* zinc-blende GaP (F-43m), Sn on P's site, in its lowest form at each charge: DD-r2SCAN (remark: not checked against measurements) lowest principal value of the elastic dipole (positive if it expands the crystal) (charge 0) 4.6 eV, middle principal value of the elastic dipole (positive if it expands the crystal) (charge 0) 10.9 eV, highest principal value of the elastic dipole (positive if it expands the crystal) (charge 0) 10.9 eV